Simulation summary

Q: What does r2SCAN give for the (0001) face of Hf<sub>4</sub>PdC<sub>3</sub> (P6<sub>3</sub>/mmc)?
A: The surface energy γ is 1.72 J m⁻².

Task: estimate the r2SCAN+U+rVV10 result for the (001) face of Na<sub>2</sub>Mn(SO<sub>4</sub>)<sub>2</sub> (C2/c) (remark: perhaps lowered by a distortion).
Answer: surface energy γ 0.48 J m⁻²

Task: estimate the r2SCAN+rVV10 result for the (110) surface of Ba2Zr3S8 (C2/m).
Answer: surface energy γ 0.53 J m⁻²

Q: What does r2SCAN give for the (20-1) surface of Zr2ON2 (C2/m)?
A: The surface energy γ is 1.22 J m⁻².

Task: estimate the r2SCAN result for the (101) face of LiSrAs (Pnma).
Answer: surface energy γ 0.75 J m⁻²

Q: What does r2SCAN+rVV10 give for the (10-1) face of Rh<sub>7</sub>Te<sub>10</sub> (P-1)?
A: The surface energy γ is 0.55 J m⁻².

Q: What does r2SCAN+rVV10 give for the (11-21) surface of K2Ga4O7 (P-31m)?
A: The surface energy γ is 1.26 J m⁻².

Q: What does r2SCAN give for the (01-12) face of Ag<sub>24</sub>OS<sub>7</sub>F<sub>8</sub> (R3)?
A: The surface energy γ is 0.30 J m⁻².

Q: What does rev-vdW-DF2 give for the (001) face of NbMoS<sub>4</sub> (Pm)?
A: The surface energy γ is 0.22 J m⁻².

Q: What does r2SCAN+rVV10 give for the (110) face of MgNi<sub>2</sub>Sb (Fm-3m) (non-spin-polarized)?
A: The surface energy γ is 1.07 J m⁻².

Q: What does r2SCAN give for the (101) surface of Tl24CaHg7Br40 (I-4m2)?
A: The surface energy γ is 0.11 J m⁻².

Q: What does r2SCAN give for the (10-11) face of Ca<sub>8</sub>Pt<sub>7</sub>CF<sub>48</sub> (R-3) (remark: perhaps lowered by a distortion)?
A: The surface energy γ is 0.22 J m⁻².